Computed values

alpha-Al2O3 in R-3c, Zn on Al's site next to Zn on Al's site, charge 0, spin 1, about Ci symmetry, nucleus: O with 2 Al at 1.85 to 1.94 Å and 2 Zn at 1.98 to 2.16 Å, with the most spin, mean of 2 alike / r2SCAN on HSE06 geometries (remark: HSE06, which gave the structure, may spread the hole too far; in a test radical the isotropic part was over 25% off the all-electron value) / a_iso(¹⁷O): -27.0 MHz / anisotropic part b of the ¹⁷O hyperfine interaction (A∥ = a_iso + 2b): -34.5 MHz
monoclinic HfO2 in P21/c, Os on Hf's site, charge +1, spin 3/2, about C1 symmetry, nucleus: O with 3 Hf at 2.06 to 2.13 Å, 2.77 Å from the atom with the most spin / r2SCAN on HSE06 geometries (remark: in a test radical the isotropic part was over 25% off the all-electron value) / a_iso(¹⁷O): -4.91 MHz / anisotropic part b of the ¹⁷O hyperfine interaction (A∥ = a_iso + 2b): -2.08 MHz